Q: What does WC give for AgTlI$_{2}$ [I4/mcm]?
A: The formation energy per atom is -0.53 eV per atom.

Q: What does GGA-PBEsol give for Ta$_{3}$V$_{3}$AsP$_{5}$ [Cm]?
A: The formation energy per atom is -0.88 eV per atom.